First-principles data

amorphous Si3N4 with 4.3 NH2 and 4.3 NH per nm², tris(acetylacetonato)ruthenium adsorbed on a full inhibitor layer of acetic acid (bound by AcOH + NH2* → C2H3O2* + NH3; 4.3 per nm²), 1.16 nm² cell; r2SCAN+rVV10 (remark: crowded by its periodic images; one patch of a glass that a learned potential made; the slab has a lower form); smallest separation between an H atom of the molecule and an O atom of an inhibitor: 2.35 angstrom; precursor Ru height above the top non-hydrogen atom of the undisturbed layer: 2.8 angstrom; net Bader charge of the adsorbed molecule: 0.00 e
OH-terminated amorphous SiO₂ (4.1 OH nm⁻²), Mo(C6H6)2 adsorbed on a full inhibitor layer of acetic acid (bound by AcOH + OH* → C2H3O2* + H2O; 3.4 per nm²), less one molecule per cell,, slab cell with a surface area of 1.45 nm²; r2SCAN+rVV10 (remark: one patch of a glass that a learned potential made; the slab has a lower form); smallest separation between an H atom of the molecule and an O atom of an inhibitor: 2.40 angstrom; precursor Mo height above the top non-hydrogen atom of the undisturbed layer: 0.7 angstrom; net Bader charge of the adsorbed molecule: 0.04 e
clean Ru(0001) surface, tetrakis(tert-butoxo)hafnium adsorbed on a full inhibitor layer of acetylacetone (enol) (bound by Hacac → C5H7O2* + ½ H2; 2.5 per nm²), slab cell with a surface area of 1.57 nm²; r2SCAN+rVV10; smallest separation between an H atom of the molecule and an O atom of an inhibitor: 2.45 angstrom; precursor Hf height above the top non-hydrogen atom of the undisturbed layer: 0.8 angstrom; net Bader charge of the adsorbed molecule: 0.00 e
clean Cu(111) surface, bis(cyclopentadienyl)cobalt adsorbed on a full inhibitor layer of acetic acid (bound by AcOH → C2H3O2* + ½ H2; 6.7 per nm²), less one molecule per cell,, slab cell with a surface area of 1.48 nm²; r2SCAN+rVV10; smallest separation between an H atom of the molecule and an O atom of an inhibitor: 2.20 angstrom; precursor Co height above the top non-hydrogen atom of the undisturbed layer: 1.7 angstrom; net Bader charge of the adsorbed molecule: 0.39 e
clean Co(0001) surface, tricarbonyl(trimethylenemethane)ruthenium adsorbed on a full inhibitor layer of acetylacetone (enol) (bound by Hacac → C5H7O2* + ½ H2; 2.7 per nm²), slab cell with a surface area of 1.47 nm²; r2SCAN+rVV10; smallest separation between an H atom of the molecule and an O atom of an inhibitor: 2.49 angstrom; precursor Ru height above the top non-hydrogen atom of the undisturbed layer: 3.4 angstrom; net Bader charge of the adsorbed molecule: -0.01 e
OH-terminated amorphous HfO₂ (6.7 OH nm⁻²), dichlorobis(cyclopentadienyl)hafnium adsorbed on a full inhibitor layer of acetic acid (bound by AcOH + OH* → C2H3O2* + H2O; 6.7 per nm²), less one molecule per cell,, slab cell with a surface area of 1.19 nm²; r2SCAN+rVV10 (remark: a better pose may have been missed; one patch of a glass that a learned potential made); smallest separation between an H atom of the molecule and an O atom of an inhibitor: 2.19 angstrom; precursor Hf height above the top non-hydrogen atom of the undisturbed layer: 2.3 angstrom; net Bader charge of the adsorbed molecule: 0.00 e
OH-terminated amorphous Al₂O₃ (7.2 OH nm⁻²), tricarbonyl(cycloheptatriene)molybdenum adsorbed on a full inhibitor layer of acetic acid (bound by AcOH + OH* → C2H3O2* + H2O; 5.4 per nm²), slab cell with a surface area of 1.11 nm²; r2SCAN+rVV10 (remark: one patch of a glass that a learned potential made; the reference layer relaxed to a lower form; the slab has a lower form); smallest separation between an H atom of the molecule and an O atom of an inhibitor: 2.38 angstrom; precursor Mo height above the top non-hydrogen atom of the undisturbed layer: 2.5 angstrom; net Bader charge of the adsorbed molecule: -0.01 e